{"formula": "Sc3TiAl8", "sg": "R3m, rhombohedral", "xc": "r²SCAN", "3d-projected electron count per Sc site in the occupied bands": 1.9, "DOS-weighted average of E − E_F over occupied Sc 3d states [eV]": -1.50, "3d-projected electron count per Ti site in the occupied bands": 2.9, "DOS-weighted average of E − E_F over occupied Ti 3d states [eV]": -1.14, "3p-projected electron count per Al site in the occupied bands": 2.4, "DOS-weighted average of E − E_F over occupied Al 3p states [eV]": -3.56}
{"formula": "CsMgGaBr4", "sg": "P21/m, monoclinic", "xc": "r2SCAN+rVV10 shifted to the HSE06 gap", "n_b(589 nm)": 1.90, "n (λ = 589 nm, E at 39° to c)": 1.94, "refractive index for 589 nm light polarised at an angle of 14° to the a-axis": 1.99}
{"formula": "Sr4TiMo3O12", "sg": "P2/m, monoclinic", "xc": "HSE06", "calculated band gap [eV]": 1.07}
{"formula": "Hf5In2", "sg": "C2/m, monoclinic", "xc": "r²SCAN", "volume-specific absorption cross-section σ_abs/V of a small sphere in H₂O (400–700 nm) [μm²/μm³]": 14, "volume-specific absorption cross-section σ_abs/V of a small sphere in H₂O (700–1350 nm) [μm²/μm³]": 5.0}
{"formula": "InGeS3", "sg": "C2/m, monoclinic", "xc": "HSE06", "calculated band gap [eV]": 1.41}
{"formula": "KV6O11", "sg": "P21", "xc": "r2SCAN+U", "electron band mass [m_0]": 6.80}
{"formula": "GeIrSe", "sg": "P21, monoclinic", "xc": "r²SCAN", "⟨q_Bader⟩(Ge) [e]": 0.62, "⟨q_Bader⟩(Ir) [e]": -0.33, "⟨q_Bader⟩(Se) [e]": -0.28}
{"formula": "K2Cd2PoO6", "sg": "C2/m, monoclinic", "xc": "r2SCAN shifted to the HSE06 gap", "static refractive index n(0)": 1.89, "ε_∞": 3.57, "index of refraction n for 589 nm light": 1.95, "Δn (long-wavelength limit)": 0.090, "refractive-index anisotropy at 589 nm": 0.103, "optical absorption edge at 1 μm⁻¹ (direct transitions only) [eV]": 3.09}
{"formula": "In4I4Br", "sg": "C2/m, monoclinic", "xc": "r2SCAN+rVV10", "In 5s PDOS at E_F (states/eV/In atom)": 0.48, "In 5p PDOS at E_F (states/eV/In atom)": 0.079, "I 5p PDOS at E_F (states/eV/I atom)": 0.41, "Br 4p PDOS at E_F (states/eV/Br atom)": 0.34}
{"formula": "RaThSb2", "sg": "R-3m, rhombohedral", "xc": "r2SCAN+rVV10", "electron band mass [m_0]": 0.27}
{"formula": "NaMg2MnBr8", "sg": "P2/m, monoclinic", "xc": "r2SCAN+U+rVV10 shifted to the HSE06 gap", "calculated optical absorption onset relative to E_g [eV]": 0.11, "optical absorption edge at 10 μm⁻¹ (direct transitions only) [eV]": 1.47, "direct optical absorption coefficient α at λ = 589 nm [per μm]": 12, "ideal PCE at 0.5 μm absorber thickness (direct transitions only) [%]": 29.0}
{"formula": "MnFeCo6", "sg": "Amm2, orthorhombic", "xc": "r²SCAN", "Co–Co nearest-neighbor distance [Å]": 2.43, "nearest-neighbour bond length d(Fe–Co) [Å]": 2.45, "nearest-neighbour bond length d(Mn–Co) [Å]": 2.45}
{"formula": "RbMnOsO6", "sg": "P312, trigonal", "xc": "r²SCAN", "average volume per atom [Å^3/atom]": 15.5}
{"formula": "CaMg4Au5", "sg": "P4/mmm, tetragonal", "xc": "r²SCAN", "average volume per atom [Å^3/atom]": 18.6}
{"formula": "CuZnPu2O8", "sg": "Cmmm", "xc": "r2SCAN+U", "⟨q_Bader⟩(Cu) [e]": 1.30, "⟨q_Bader⟩(Zn) [e]": 1.43, "⟨q_Bader⟩(Pu) [e]": 2.72, "⟨q_Bader⟩(O) [e]": -1.02}
{"formula": "Sc2O2Se", "sg": "P-3m1, trigonal", "xc": "r²SCAN", "main component V_zz of the EFG tensor at Sc [×10²¹ V/m²]": -0.028, "Sc quadrupolar asymmetry parameter η_Q": 0.00, "Sc quadrupolar coupling magnitude [MHz]": 0.150, "highest Sc NQR frequency [MHz]": 0.032, "main component V_zz of the EFG tensor at O [×10²¹ V/m²]": -2.11, "O quadrupolar asymmetry parameter η_Q": 0.00}
{"formula": "Sr2AcNbO6", "sg": "P21/c, monoclinic", "xc": "r²SCAN", "E_f [eV per atom]": -3.25}
{"formula": "ScHf", "sg": "Pmmn, orthorhombic", "xc": "r²SCAN", "ε_2^inter(3 eV)": 16, "ε_2^inter(5 eV)": 5.8}
{"formula": "Y2Cr3O12", "sg": "Fddd", "xc": "r²SCAN", "modulus of elasticity in shear [GPa]": 31.1, "elastic modulus [GPa]": 81.8, "Poisson ratio": 0.32, "density [g/cm^3]": 3.69, "bulk modulus B [GPa]": 72.8, "A^U": 2.3}
{"formula": "NbFe6Ge6", "sg": "P6/mmm", "xc": "r²SCAN", "CIELAB lightness L*": 78, "redness (a*)": 2, "CIE 1976 b* coordinate": 0.00, "chroma in the CIE L*a*b* colour space": 2}
{"formula": "U2(C2O4)F6·2H2O", "sg": "C2/c, monoclinic", "xc": "r2SCAN+U shifted to the HSE06 gap", "optical absorption edge at 1 μm⁻¹ (direct transitions only) [eV]": 3.49, "calculated optical absorption onset relative to E_g [eV]": 0.00, "optical absorption edge at 10 μm⁻¹ (direct transitions only) [eV]": 6.30, "direct optical absorption coefficient α at λ = 589 nm [per μm]": 0.00, "ideal PCE at 0.5 μm absorber thickness (direct transitions only) [%]": 0.9}
{"formula": "MoCo2Ir", "sg": "Cmcm", "xc": "r²SCAN", "N(E_F) with SOC [per eV per atom]": 0.50}
{"formula": "PtSbSe", "sg": "P213, cubic", "xc": "r²SCAN", "⟨q_Bader⟩(Pt) [e]": -0.45, "⟨q_Bader⟩(Sb) [e]": 0.84, "⟨q_Bader⟩(Se) [e]": -0.39}
{"formula": "Cr2PtN", "sg": "Pmmn, orthorhombic", "xc": "r²SCAN", "⟨q_Bader⟩(Cr) [e]": 1.18, "⟨q_Bader⟩(Pt) [e]": -0.79, "⟨q_Bader⟩(N) [e]": -1.58}
{"formula": "Co7Ni", "sg": "Fm-3m, cubic", "xc": "r²SCAN", "stiffness coefficient c11 [GPa]": 267, "stiffness coefficient c12 [GPa]": 183, "stiffness coefficient c44 [GPa]": 153}
{"formula": "HfTi2NiPd3As4", "sg": "Pm, monoclinic", "xc": "r²SCAN", "stiffness coefficient c11 [GPa]": 189, "stiffness coefficient c12 [GPa]": 108, "stiffness coefficient c13 [GPa]": 95.0, "stiffness coefficient c22 [GPa]": 198, "stiffness coefficient c23 [GPa]": 113, "stiffness coefficient c33 [GPa]": 261}
{"formula": "ZrNiAl4", "sg": "Cmcm, orthorhombic", "xc": "r²SCAN", "free-carrier plasma frequency [eV]": 3.24, "rms band velocity at the Fermi level [×10⁵ m/s]": 4.56, "interconnect figure of merit ρλ [×10⁻¹⁶ Ω m²]": 23.8, "lowest free-carrier plasma energy [eV]": 3.02, "max. plasma freq. [eV]": 3.37, "resistivity scaling figure of merit ρλ for the best axis [×10⁻¹⁶ Ω m²]": 20.8}
{"formula": "YSc9Zr2", "sg": "P4/mmm, tetragonal", "xc": "r²SCAN", "E_f [eV per atom]": 0.08}
{"formula": "RhICl2", "sg": "C2/m, monoclinic", "xc": "r2SCAN+rVV10", "electron band mass [m_0]": 1.80}
{"formula": "ScNiZn", "sg": "Cmcm, orthorhombic", "xc": "r²SCAN", "bulk elastic modulus [GPa]": 115}
{"formula": "K2PmYS4", "sg": "P2/m, monoclinic", "xc": "r2SCAN+rVV10 shifted to the HSE06 gap", "refractive index n for 589 nm light polarised normal to (001)": 2.17, "n_b(589 nm)": 2.31, "refractive index for 589 nm light polarised parallel to the a-axis": 2.31}
{"formula": "YPd7Bi2", "sg": "I4/mmm, tetragonal", "xc": "r²SCAN", "average volume per atom [Å^3/atom]": 19.4}